[DFT-r2SCAN] melt-quenched amorphous InGaZnO₄ (quench rate 270 K/ps), O atom (bonded to 3 In; 2.77 Å from the defect) at an O vacancy holding one H (charge +1; as H on metal; the missing O was bonded to 2 In, 1 Ga and 1 Zn; nearest metals Ga at 1.8 Å, In at 2.2 Å, In at 2.3 Å, Zn at 2.4 Å and In at 3.6 Å) (remark: such values missed their lab check; a learned potential made the glass; the sign means little, as η is near 1): quadrupole coupling C_Q of ¹⁷O = -4.16 MHz, field-gradient asymmetry η = 0.91